Nb3Rh [P4/mmm] by HISS -> density of states N(E) averaged over approximately E$_{F}$ ± 0.4 eV 0.592 states/eV per atom
HfCoAs [Pnma] by r2SCAN+rVV10 -> density of states N(E) averaged over approximately E$_{F}$ ± 0.4 eV 0.387 states/eV per atom
purple plague (AuAl2) [Fm-3m] by WC -> density of states N(E) averaged over approximately E$_{F}$ ± 0.4 eV 0.300 states/eV per atom
ScTaN$_{2}$ [P6$_{3}$/mmc], vanadium-for-Sc substitution, 1 of 8 replaced by PBEsol -> density of states N(E) averaged over approximately E$_{F}$ ± 0.4 eV 0.143 states/eV per atom, spin polarization near the Fermi level 68.78 %, net spin magnetic moment per cell 2.057 μB, largest atomic spin magnetic moment 1.703 μB
Fe$_{3}$Co$_{2}$Pt$_{3}$Ni$_{4}$ [Pm] by PBEsol -> density of states N(E) averaged over approximately E$_{F}$ ± 0.4 eV 0.858 states/eV per atom, spin polarization near the Fermi level -43.94 %, largest atomic spin magnetic moment 2.916 μB
NbWIr$_{3}$Co$_{3}$ [Amm2], Rh$_\text{Ir}$ defect (site 1 of 2), 1 of 12 replaced by SOGGA -> density of states N(E) averaged over approximately E$_{F}$ ± 0.4 eV 0.757 states/eV per atom, spin polarization near the Fermi level -3.54 %, net spin magnetic moment per cell 4.096 μB, largest atomic spin magnetic moment 0.516 μB
Ti6ZnBi [P-6m2], neutral Ti vacancy (site 1 of 2), 24-atom cell by r2SCAN -> density of states N(E) averaged over approximately E$_{F}$ ± 0.4 eV 1.131 states/eV per atom
CaGe2P2 [R-3m], Sb substituting for Ge, 1 in 14 by HSE06 -> density of states N(E) averaged over approximately E$_{F}$ ± 0.4 eV 0.154 states/eV per atom
NbTi$_{5}$Si$_{6}$ [Immm] by r2SCAN -> density of states N(E) averaged over approximately E$_{F}$ ± 0.4 eV 0.547 states/eV per atom
Sc5ZrP6 [C2/m], neutral P vacancy (site 2 of 2), 36-atom cell by r2SCAN+SOC -> density of states N(E) averaged over approximately E$_{F}$ ± 0.4 eV 0.262 states/eV per atom
Ag$_{2}$SnSbTe$_{4}$ [P2/m], Sn$_\text{Sb}^{0}$ defect, supercell of 32 atoms by HSE06 -> density of states N(E) averaged over approximately E$_{F}$ ± 0.4 eV 0.247 states/eV per atom
Cd$_{3}$HgS$_{4}$ [Pm$\bar{3}$m] by WC -> density of states N(E) averaged over approximately E$_{F}$ ± 0.4 eV 0.168 states/eV per atom
CoPtNiSi3 (cobalt platinum nickel silicide) [R3m, No. 160], neutral Pt monovacancy, 24-atom host supercell by LDA -> density of states N(E) averaged over approximately E$_{F}$ ± 0.4 eV 0.506 states/eV per atom
L12 PtCu$_{3}$ by AM05 (remark: doubtful: the average over energy may be far from the value at the Fermi level itself, and can even change the other way) -> density of states N(E) averaged over approximately E$_{F}$ ± 0.4 eV 0.488 states/eV per atom
Ta$_{4}$Nb$_{3}$V [P4/mmm], Vac$_\text{Nb}^{0}$ defect (14-fold site), supercell of 32 atoms by v2-sregTM -> density of states N(E) averaged over approximately E$_{F}$ ± 0.4 eV 1.391 states/eV per atom
Mg$_{4}$PbP$_{2}$As$_{2}$ [P4/mmm], Si$_\text{As}$ defect (4-fold site), 1 of 8 replaced by r2SCAN+rVV10 -> density of states N(E) averaged over approximately E$_{F}$ ± 0.4 eV 0.432 states/eV per atom
PdAl$_{3}$ [P2$_{1}$/m], Si$_\text{Al}$ defect (3-fold site), 1 of 36 replaced by r2SCAN -> density of states N(E) averaged over approximately E$_{F}$ ± 0.4 eV 0.259 states/eV per atom
hafnium triselenide [P2$_{1}$/m], W$_\text{Se}$ defect (site 1 of 3), 1 of 24 replaced by rVV10 -> density of states N(E) averaged over approximately E$_{F}$ ± 0.4 eV 0.235 states/eV per atom
tantalum disulphide [R$\bar{3}$m] by optB86b-vdW -> density of states N(E) averaged over approximately E$_{F}$ ± 0.4 eV 0.473 states/eV per atom
NbW3S5Te3 [P3m1], As substituting for S (site 3 of 5), 1 in 15 by r2SCAN+D3(BJ)-ATM+SOC (remark: doubtful) -> density of states N(E) averaged over approximately E$_{F}$ ± 0.4 eV 0.382 states/eV per atom
PdNi$_{3}$N [Cm] by HSE06 (remark: doubtful: the average over energy may be far from the value at the Fermi level itself, and can even change the other way) -> density of states N(E) averaged over approximately E$_{F}$ ± 0.4 eV 0.376 states/eV per atom
La5AuSn2 [Pbam] by r2SCAN+D3(BJ) -> density of states N(E) averaged over approximately E$_{F}$ ± 0.4 eV 0.876 states/eV per atom
Ta$_{2}$NbW$_{5}$ [Pmm2], V$_\text{W}^{0}$ defect (site 2 of 3), supercell of 32 atoms by r2SCAN -> density of states N(E) averaged over approximately E$_{F}$ ± 0.4 eV 0.788 states/eV per atom
Ti$_{3}$NbC$_{2}$N$_{2}$ [Pm], Ta$_\text{Nb}$ defect (next to 4 C and 2 N), 1 of 4 replaced by HSE06 -> density of states N(E) averaged over approximately E$_{F}$ ± 0.4 eV 0.281 states/eV per atom
Ba$_{2}$AuCu$_{3}$As$_{4}$ [P$\bar{4}$m2] by HSE06 -> density of states N(E) averaged over approximately E$_{F}$ ± 0.4 eV 0.309 states/eV per atom
Ti$_{6}$NbBi [Amm2], Pb$_\text{Bi}$ defect, 1 of 4 replaced by PBEsol -> density of states N(E) averaged over approximately E$_{F}$ ± 0.4 eV 1.226 states/eV per atom
β1-Cu$_{3}$Al [Fm$\bar{3}$m], Zn$_\text{Cu}$ defect (next to 8 Cu), dopant: Zn, 16.7% by HSE06 -> density of states N(E) averaged over approximately E$_{F}$ ± 0.4 eV 0.184 states/eV per atom
ZrCuAl [P$\bar{6}$m2], B$_\text{i}^{0}$ defect, supercell of 36 atoms by PBEsol -> density of states N(E) averaged over approximately E$_{F}$ ± 0.4 eV 0.581 states/eV per atom
Ba$_{3}$Sn$_{8}$Bi [P3m1], Pb$_\text{Sn}$ defect (next to 6 Sn), dopant: Pb, 4.17% by PBEsol -> density of states N(E) averaged over approximately E$_{F}$ ± 0.4 eV 0.528 states/eV per atom
MnWN2 [P63/mmc], Sb substituting for W, 1 in 8 by r2SCAN-L -> density of states N(E) averaged over approximately E$_{F}$ ± 0.4 eV 0.431 states/eV per atom, spin polarization near the Fermi level -29.52 %, largest atomic spin magnetic moment 2.456 μB
SrSc$_{2}$In$_{3}$ [P4/mmm] by r2SCAN -> density of states N(E) averaged over approximately E$_{F}$ ± 0.4 eV 0.652 states/eV per atom
Ti$_{7}$CuAl$_{6}$ [P2/m], V$_\text{Ti}^{0}$ defect (site 2 of 4), supercell of 28 atoms by PBEsol -> density of states N(E) averaged over approximately E$_{F}$ ± 0.4 eV 0.922 states/eV per atom